DFT results

At the ωB97M-V//ωB97X-D3(BJ) level, the gas-phase ligand exchange Cu(P(CH3)3)(acac) + SiH2Cl2 → Cu(P(CH3)3)Cl + SiH2ClOC(CH3)(CHC(CH3)(O)) (acac: acetylacetonate) (remark: not checked against measurements) shows a ΔH_rxn at 298 K of -34.4 kJ mol⁻¹, a Gibbs free energy of reaction at 100 °C and 1 bar of -31.4 kJ mol⁻¹, a Gibbs free energy of reaction at 200 °C and 1 bar of -30.8 kJ mol⁻¹, a Gibbs free energy of reaction at 300 °C and 1 bar of -30.2 kJ mol⁻¹ and a Gibbs free energy of reaction at 400 °C and 1 bar of -29.6 kJ mol⁻¹.
At the rev-vdW-DF2 level, Mo(100) with one Mo atom 3.0 Å below the surface replaced by H (H relaxed to one side of the vacancy, including the energy of vacancy formation) (remark: this method missed its lab check on pure metals) shows a ΔE_sub for H replacing Mo, gas-phase ½ H2 and solid Mo references of 2.24 eV and a segregation energy relative to the equivalent site 4.6 Å below the surface (negative if this site is favored) of -0.67 eV.
At the PBEsol level, the band of the Si-H stretch of SiH bonded to three Si (4 modes per cell) beside the reacting site before the step GaCl3(g) → GaCl2* + Cl* (at two bonded surface atoms (bare Si and bare Si)) on otherwise H-terminated Si(110) (1.3 nm² surface cell) shows a mean length of the bonds involved in the stretch of 1.509 Å.
At the r2SCAN level, a regular Ge-Ge bond with an added N atom near the GeO2/Ge(001) interface (1.1 Å from interface 1 on the Ge side) (remark: one site in one model; a metastable level in HSE06; a nearby site is lower; a lower state of another sort isn't counted; the same calculation in HSE06 missed its lab check) shows a (0/-1) charge transition level above the Ge VBM of 0.17 eV.
At the r2SCAN level, N at the coincidence interface of Ir(111) with N-terminated WC-type TaN(0001) (energetically preferred site, 1.02 nm² of interface per solute atom, 16:13 surface cells matched at 13.9°, mismatch strain of 2.7% and 2.7% taken up by TaN) (remark: an idealized interface, with no sites tried inside the TaN) shows a net Bader charge of the N solute of -0.75 e and a N solute Voronoi volume of 13.6 Å^3.
At the HISS level, a substitutional Tc impurity at the In site in bixbyite indium oxide in Ia-3 (In site surrounded by 6 O atoms averaging 2.19 Å away, m_tot(q = +3) = 1 μB, m_tot(q = +2) = 2 μB) (remark: the host also self-traps holes; such values missed their lab check) shows a vertical optical transition energy for hole ionization at q = +3 of 2.14 eV.
At the RPBE-D3(0) on r²SCAN+rVV10 geometries level, one Kr atom on free-standing monolayer h-BN with a triangular 16-atom hole (ten B and six N) whose 12 rim atoms are replaced by O (after relaxation the defect differs on its two sides, one called upper) (remark: r2SCAN+rVV10 missed its lab check on the few such cases measured) shows an upper-side physisorption binding energy, negative if binding is favourable of -0.101 eV.
At the rev-vdW-DF2 level, surface-bound SiBrN(CH3)2 on (210)-oriented HfSi (silicon termination, axial lengths b < c < a) (remark: this method missed its lab check) shows a formation energy referenced to gas-phase CH4, NH3, SiH4, HBr and H2 of -0.98 eV.